ωB97M-V//ωB97X-D3(BJ) predicts that the gas-phase reaction between WOF4 and BH3 yielding the addition product WH(BH2O)F4 (remark: not checked against measurements) has a reaction enthalpy at 298 K of -24.8 kJ/mol, a Gibbs energy of reaction at 100 °C and 1 bar of 19.0 kJ/mol, a Gibbs energy of reaction at 200 °C and 1 bar of 31.5 kJ/mol, a Gibbs energy of reaction at 300 °C and 1 bar of 43.9 kJ/mol and a Gibbs energy of reaction at 400 °C and 1 bar of 56.3 kJ/mol. CCSD(T)//PBE0-D3(BJ) predicts that the gas-phase reaction Ta(NtBu)(NMe2)3 + HF → Ta(NtBu)F(NMe2)2 + HNMe2 (remark: not checked against measurements) has a reaction enthalpy at 298 K of -83.9 kJ/mol. rev-vdW-DF2//PBE0-D3(BJ) predicts that the gas-phase reaction CH2CHCHO → CH2CHCO + H has a reaction enthalpy at 298 K of 358.2 kJ/mol. ωB97M-V//ωB97X-D3(BJ) gives the gas-phase protolysis NbBr5 + HCl → NbBr4Cl + HBr (remark: this method missed its lab check on transition metals' reaction enthalpies) a reaction enthalpy at 298 K of -1.9 kJ/mol, a Gibbs energy of reaction at 100 °C and 1 bar of -5.0 kJ/mol, a Gibbs energy of reaction at 200 °C and 1 bar of -6.0 kJ/mol, a Gibbs energy of reaction at 300 °C and 1 bar of -7.0 kJ/mol and a Gibbs energy of reaction at 400 °C and 1 bar of -8.1 kJ/mol. CCSD(T)//PBE0-D3(BJ) gives the gas-phase reaction AlH(N(CH3)2)2 → AlH(N(CH3)2) + N(CH3)2 (remark: not checked against measurements) a reaction enthalpy at 298 K of 386.0 kJ/mol. PBE0-D3(BJ) gives the gas-phase reaction IrF3 → IrF2 + F (remark: not checked against measurements) a reaction enthalpy at 298 K of 301.8 kJ/mol and a reaction entropy at 298 K and 1 bar of 110 J/(mol K). CCSD(T)//ωB97X-D3(BJ) predicts that the metathesis reaction MoO2I2 + BH3 → MoH(O)2I + BH2I in the gas phase (remark: not checked against measurements) has a reaction enthalpy at 298 K of 63.9 kJ/mol. ωB97M-V//PBE0-D3(BJ) gives the gas-phase reaction Y(iPr-amd)3 + H2O → Y(OH)(iPr-amd)2 + HiPr-amd (iPr-amd: N,N'-diisopropylacetamidinato) (remark: not checked against measurements) a reaction enthalpy at 298 K of 56.7 kJ/mol, a Gibbs energy of reaction at 298 K and 1 bar of 31 kJ/mol, a Gibbs energy of reaction at 500 K and 1 bar of 13 kJ/mol and a Gibbs energy of reaction at 700 K and 1 bar of -6 kJ/mol. PBE0-D3(BJ) gives the gas-phase reaction BiH2(SH) → BiH + H2S (remark: not checked against measurements; spin-orbit coupling is treated only roughly) a reaction enthalpy at 298 K of 57.8 kJ/mol and a reaction entropy at 298 K and 1 bar of 117 J/(mol K). CCSD(T)//ωB97X-D3(BJ) gives the homogeneous gas-phase protolytic reaction between TiBr4 and HCl producing TiBr3Cl and HBr (remark: the same calculation in ωB97M-V missed its lab check on transition metals' reaction enthalpies) a reaction enthalpy at 298 K of 3.9 kJ/mol. PBE0-D3(BJ)//ωB97X-D3(BJ) gives the metathesis reaction GaF3 + SiH2Cl2 → GaClF2 + SiH2ClF in the gas phase (remark: not checked against measurements) a reaction enthalpy at 298 K of -75.6 kJ/mol. r²SCAN-D4//PBE0-D3(BJ) predicts that the gas-phase reaction Si(CH3)3(N(C(CH3)(NCH3))(CH3)) → CH3NC(CH3)NCH2 + SiH(CH3)3 (remark: not checked against measurements) has a reaction enthalpy at 298 K of 180.0 kJ/mol. r²SCAN+rVV10//PBE0-D3(BJ) predicts that the gas-phase reaction CH2CHNH2 → CH2CNH + H2 (remark: not checked against measurements) has a reaction enthalpy at 298 K of 126.2 kJ/mol. ωB97M(2)//PBE0-D3(BJ) gives the gas-phase reaction CH2C(NH2)NH2 → CH2CNH + NH3 (remark: not checked against measurements) a reaction enthalpy at 298 K of 97.5 kJ/mol. ωB97M-V//PBE0-D3(BJ) gives the gas-phase reaction CH3NCH2 → CH2NCH2 + H (remark: not checked against measurements) a reaction enthalpy at 298 K of 366.8 kJ/mol. PW6B95-D3(BJ)//ωB97X-D3(BJ) gives the gas-phase ligand exchange NbBr5 + AlH3 → NbHBr4 + AlH2Br (remark: not checked against measurements) a reaction enthalpy at 298 K of -59.5 kJ/mol.